First-principles data

gaseous V(NEtMe)3, name: tris(ethylmethylamido)vanadium; ωB97M-V//ωB97X-D3(BJ) (remark: not checked against measurements); adiabatic IP (cation undergoes rearrangement): 5.83 eV; EA_ad: 0.72 eV; anion VDE: 1.17 eV
gas-phase reaction TeMeEt → TeMe + Et; PBE0-D3(BJ) (remark: spin-orbit coupling is treated only roughly); DH_298 (bond dissociation enthalpy): 206.4 kJ/mol; ΔS(298 K, 1 bar) for the reaction: 166 J/(mol K)